First-principles data

ordered Zr0.5Ti0.5Ge2 [F222], superlattice period 1 + 1 | SCAN | electronic DOS in a window of about ±0.4 eV centered on the Fermi energy 0.354 states/eV per atom
CrP [P63/mmc] | HSE06 | electronic DOS in a window of about ±0.4 eV centered on the Fermi energy 0.303 states/eV per atom
SrCaIr2O6 [C2/m], 2 + 2 superlattice | LDA | electronic DOS in a window of about ±0.4 eV centered on the Fermi energy 0.531 states/eV per atom | maximum site-projected spin moment 0.000 Bohr magnetons
B2 WTa | PBEsol | electronic DOS in a window of about ±0.4 eV centered on the Fermi energy 0.734 states/eV per atom
Al2Zn2Y [P4/nmm] | TASK | electronic DOS in a window of about ±0.4 eV centered on the Fermi energy 0.230 states/eV per atom
NbS2 [R-3m] | r2SCAN+rVV10 | electronic DOS in a window of about ±0.4 eV centered on the Fermi energy 0.512 states/eV per atom
ordered Cd0.5Hg0.5S [P4/mmm], superlattice period 1 + 1 | PBEsol | electronic DOS in a window of about ±0.4 eV centered on the Fermi energy 0.249 states/eV per atom
RuCo3Ta2 [R-3m] | r2SCAN | electronic DOS in a window of about ±0.4 eV centered on the Fermi energy 0.986 states/eV per atom | degree of spin polarisation around E_F -12.96 % | maximum site-projected spin moment 1.477 Bohr magnetons